With PBE, we obtain for AlInN3Sc in No. 156 (remark: without LO-TO splitting) an ω_max(Γ) of 646 1/cm.
With PBE, we obtain for antiperovskite InNSc3 (remark: without LO-TO splitting) an ω_max(Γ) of 461 1/cm.